Within r²SCAN, monoclinic GaHg2AgSeS3 (Cm, #8) is found to have a mean nearest-neighbour (NN) distance of selenium for a coordination number of 4 of 2.603 angstrom and a mean nearest-neighbour (NN) distance of sulfur for a coordination number of 4 of 2.501 angstrom.